DFT results

Crystal & System & Method & Remark & Result \\
\hline
RuCp2 adsorbed on Al-terminated RuAl(100) precovered with 6.2 CH3 per nm² & simulation cell of 1.61 nm² in the surface plane & rev-vdW-DF2 & - & q$_{Bader}$(ads) -0.01 e; adsorption-induced work function change -0.75 eV; upper end of the adsorbate's harmonic vibrational spectrum 3163 cm-1 \\
Rh(acac)3 on the Al-covered Rh(111) surface (Al coverage 11.4 nm⁻²) & 1.57 nm² cell, acac: acetylacetonate & rev-vdW-DF2 & the surface itself rearranges; the layer has a lower arrangement that the search missed; the search may have missed a lower arrangement of the layer & q$_{Bader}$(ads) -3.51 e; adsorption-induced work function change -1.29 eV; upper end of the adsorbate's harmonic vibrational spectrum 3111 cm-1 \\
WF$_{6}$ adsorbed on hydroxylated monoclinic ZrO$_{2}$(001) with 7.5 × 10¹⁴ bridging OH per cm² & molecular adsorbate, areal density 0.93 nm⁻² & r2SCAN+rVV10 & at best metastable, as a reacted form is lower in r2SCAN+rVV10 & total Bader charge summed over the adsorbate atoms, net of nuclear charge -0.38 e; vacuum level shift ΔE$_{vac}$ due to adsorption 1.05 eV \\
O$_{2}$ on clean Ru(10$\bar{1}$0) & molecular adsorbate, areal density 1.09 nm⁻² & r2SCAN+rVV10 & at best metastable, as a reacted form is lower in r2SCAN+rVV10 & total Bader charge summed over the adsorbate atoms, net of nuclear charge -0.89 e; work function change upon adsorption 0.25 eV; magnitude of the net Hirshfeld spin moment on the adsorbate 0.00 μ_B \\
NbF$_{5}$ adsorbed on a silicon-terminated NbSi$_{2}$(10$\bar{1}$2) slab precovered with 13.7 fluorine atoms per nm² & simulation cell of 1.53 nm² in the surface plane & rev-vdW-DF2 & the surface itself rearranges; an adsorbed state may be short-lived; it may split as it lands; may include a further rebuilding of the surface & q$_{Bader}$(ads) 0.00 e; adsorption-induced work function change -0.11 eV; upper end of the adsorbate's harmonic vibrational spectrum 719 cm-1 \\
CH$_{2}$NCH$_{2}$(ads) on Ni$_{2}$Al$_{3}$(10$\bar{1}$1) with Al termination & - & rev-vdW-DF2 & - & q$_{Bader}$(ads) -1.60 e; Δφ on adsorption at 1.21 nm² per adsorbate 0.00 eV; upper end of the adsorbate's harmonic vibrational spectrum 2994 cm-1 \\
Si-terminated tetragonal WSi$_{2}$(112) with 4.8 CH$_{3}$ per nm² preadsorbed plus adsorbed atomic Cl & simulation cell of 1.24 nm² in the surface plane & rev-vdW-DF2 & - & q$_{Bader}$(ads) -0.73 e; adsorption-induced work function change 0.32 eV; upper end of the adsorbate's harmonic vibrational spectrum 241 cm-1 \\
CHCCHCHC adsorbed on the Pt (111) facet & - & rev-vdW-DF2 & - & q$_{Bader}$(ads) -0.19 e; Δφ on adsorption at 1.29 nm² per adsorbate -0.80 eV; upper end of the adsorbate's harmonic vibrational spectrum 3091 cm-1 \\
NH$_{2}$ on the GaAs(100) 2×2 reconstruction, As-dimer terminated, one H per dimer & molecular adsorbate, areal density 0.78 nm⁻² & r2SCAN+rVV10 & a self-trapped state could be lower; the gap nearly closes, so it's sensitive to the cell and method; at best metastable, as a reacted form is lower in r2SCAN+rVV10 & total Bader charge summed over the adsorbate atoms, net of nuclear charge -0.53 e; vacuum level shift ΔE$_{vac}$ due to adsorption -0.14 eV; magnitude of the net Hirshfeld spin moment on the adsorbate 0.02 μ_B \\
CoCp(CO)2 adsorbed on hydroxylated wurtzite ZnO(0001), with 5.6 bridging OH per nm² & molecular adsorbate, areal density 0.92 nm⁻² & r2SCAN+rVV10 & the slab has an unscreened polarization field; a bond of the surface opens & total Bader charge summed over the adsorbate atoms, net of nuclear charge 0.03 e; vacuum level shift ΔE$_{vac}$ due to adsorption 1.12 eV \\